First-principles data

HSE06 run on HgGa₄Sb₄Te (space group R3m, No. 160), -2% [11-20] uniaxial strain finished: calculated lowest direct bandgap = 0.448 eV, elastic strain energy = 3.065 meV/atom, tension-positive uniaxial stress = -1.647 GPa
HISS run on SrV₂PdO₈ (space group P-3, No. 147) finished: calculated energy gap = 4.17 eV
LDA run on KMgCuS₂ (space group P2/c, No. 13), P = 1.5 GPa finished: calculated lowest direct bandgap = 2.273 eV
LDA run on YAuCu (space group I4mm, No. 107) finished: heat of formation = -0.57 eV atom⁻¹
PBEsol run on Fe4AsP (space group Imma) (remark: not the ground state) finished: density = 7.947 g cm⁻³, average nearest-neighbor distance = 2.235 Å, a = 4.886 Å, b-axis length = 4.921 Å, unit cell dimension c = 11.45 Å, mean P–neighbor distance (9 nearest neighbors) = 2.360 Å
PBEsol run on CsRb2InBr2Cl2 (space group P2/m) (remark: doubtful) finished: directionally averaged hole effective mass (harmonic mean) = 1.898 m_e
TM run on 1T-palladium ditelluride, -2.25% [0001] uniaxial strain finished: DOS within ~0.2 eV of E_F = 0.487 states/eV per atom, avg. Fermi velocity v_F = 6.527 10⁵ m/s, elastic strain energy = 1.836 meV/atom, tension-positive uniaxial stress = -1.022 GPa
PET-MAD-S 1.6 (machine-learned potential) run on Cd2Zn3Al (space group R-3m) finished: mean atomic volume = 17.2 Å3/atom